Hf2AlC MAX phase in P63/mmc
functional: optB88-vdW
formation energy from the elements: -0.85 eV per atom

BaAuSn in P63/mmc
functional: PET-OMat-S (machine-learned potential)
B$_0$: 39 GPa

Pb$_2$AlNbO$_6$ in #225
functional: hybrid DFT (HSE06)
atomic volume: 12.0 Å³ per atom

Nb$_3$S$_2$ in #139
functional: vdW-DF2
atomic volume: 19.7 Å³ per atom

MoTiSnS$_6$ in #156
functional: rev-vdW-DF2
atomic volume: 19.7 Å³ per atom

Tl$_3$NbO$_4$ in #121
functional: DFT (LDA)
hole eff. mass (directional harmonic avg.): 0.960 m_e

BeCd$_3$S$_4$ in #121, under uniaxial strain of -1% in the [110] direction
functional: PBEsol0
computed smallest valence-to-conduction band gap at the same k-point: 3.220 eV

RbCaSbBr$_6$ in #162
functional: hybrid DFT (HSE06)
formation energy from the elements: -1.46 eV per atom

TaZnCd2In3 in C2/m, monoclinic
functional: hybrid DFT (HSE06)
D(E) averaged from about 0.2 eV below to about 0.2 eV above E$_F$: 0.228 states/eV per atom

Ti6Mn5Al in Immm
functional: DFT (PBEsol)
a-axis length: 4.180 Å
cell length b: 5.989 Å
unit cell dimension c: 12.60 Å
theoretical density: 6.204 g/cc
average nearest-neighbor distance: 2.540 Å

TaNb$_2$WC$_4$ in #166, R$\bar{3}$m ordering, 20% unlike pairs
functional: DFT (r2SCAN)
formation energy from the elements: -0.48 eV per atom

TaRu$_2$In in #225, [110], [001] shear strain component = +2.25%
functional: OFR2
remark: doubtful: the average over energy may be far from the value at the Fermi level itself, and can even change the other way
D(E) averaged from about 0.2 eV below to about 0.2 eV above E$_F$: 0.143 states/eV per atom

HfCuIr$_2$Co$_2$Al$_2$ in #115, under biaxial strain of +3% in the (001) plane
functional: DFT (r2SCAN)
ε$_{zz}$ (z normal to the (001) plane): -2.851 %

CoNi$_2$Al$_3$ in #123, same cell size and shape as CoNi$_2$Ga$_3$
functional: DFT (r2SCAN)
average nearest-neighbor distance: 2.479 Å
Al-site bond distance averaged over the first neighbor shell: 2.564 Å

Cu$_4$AlGa$_3$O$_8$ in #1
functional: MACE-MPA-0 (machine-learned potential)
atomic volume: 12.0 Å³ per atom

Cd4MgSTe4 in R3m
functional: hybrid DFT (HSE06)
atomic volume: 32.9 Å³ per atom

AuSnSb in F-43m
functional: hybrid DFT (HSE06)
remark: doubtful
D(E) averaged from about 0.4 eV below to about 0.4 eV above E$_F$: 0.296 states/eV per atom

K$_4$MgAsP in #160
functional: DFT (r2SCAN)
hole eff. mass (directional harmonic avg.): 2.237 m_e

Ca$_2$PbO$_4$ in #139
functional: RPA@r²SCAN
formation energy from the elements: -2.09 eV per atom

VAu$_6$Li in #123, same cell size and shape as VAu$_6$Cu
functional: DFT (PBEsol)
average nearest-neighbor distance: 2.840 Å
mean bond length between the Li site and its 12 nearest neighbours: 2.848 Å

Ni9AlSn2 in I4/mmm, I4/mmm order with 67% unlike pairs
functional: GAM
D(E) averaged from about 0.4 eV below to about 0.4 eV above E$_F$: 1.008 states/eV per atom
degree of spin polarisation around E$_F$: -15.39 %
largest on-site spin moment: 0.126 Bohr magnetons

Y$_3$Co$_2$Sn$_3$ in #12, under biaxial strain of -1.5% in the (001) plane
functional: DFT (PBEsol)
atomic volume: 21.1 Å³ per atom

KLiMoO$_4$ in #82
functional: DFT (r2SCAN)
formation energy from the elements: -2.29 eV per atom

TaV$_2$Ni$_6$Mg$_3$ in #65
functional: HISS+SOC
computed band-gap energy: 0.00 eV

Rb2InBiBr6 in Fm-3m, using the Rb2InBiI6 cell parameters
functional: M06-2X
computed smallest valence-to-conduction band gap at the same k-point: 4.554 eV
median photon energy hν for optical transitions: 7.708 eV

Ta2Te3 in C2/m, -0.5% biaxial strain in the (001) plane
functional: rev-vdW-DF2
D(E) averaged from about 0.2 eV below to about 0.2 eV above E$_F$: 0.476 states/eV per atom
E(ε) − E(0): 0.423 meV per atom
direction-averaged in-plane stress σ$_{ip}$ (positive for tension): -0.465 GPa

Fe$_4$IrCoGe$_2$ in #115
functional: DFT (r2SCAN)
net spin moment: 1.40 μ_B/atom

MnFeZrGe2 in I-4m2, +3% biaxial strain in (110), no Poisson relaxation
functional: CHGNet 0.3.0 (machine-learned potential)
E(ε) − E(0): 20.56 meV per atom
direction-averaged in-plane stress σ$_{ip}$ (positive for tension): 6.249 GPa

Pt$_7$Al in #225, external pressure of 2 GPa
functional: DFT (r2SCAN)
computed band-gap energy: 0.00 eV

Mn$_3$FeGe$_2$F$_{12}$ in #5
functional: DFT (PBEsol)
formation energy from the elements: -2.05 eV per atom

CsRb$_2$CdF$_5$ in #71
functional: DFT (r2SCAN)
formation energy from the elements: -2.80 eV per atom

Fe$_2$Ni$_5$Pd$_5$ in #25, Pmm2 ordering, 38% unlike pairs
functional: DFT (r2SCAN)
net spin moment: 0.96 μ_B/atom